| crystal | space group | case | theory | exfoliation energy from HSE06 with the Tkatchenko–Scheffler correction [meV/Å²] |
|---|---|---|---|---|
| AlGeTe | R-3m | scheme: MBD-FI, parts: layers | HSE06+TS (on r2SCAN+rVV10's structures) | 19.0 |
| SiTe | Cmc2_1 | scheme: MBD-FI, parts: layers | HSE06+TS (on r2SCAN+rVV10's structures) | 18.2 |